Simulation summary

Task: estimate the r2SCAN result for MgMn3As2 [P-62m, No. 189].
Answer: volume 16 Å³ per atom

Task: estimate the r2SCAN+D4 result for As3PTe2S3 [P21/m].
Answer: volume 29 Å³ per atom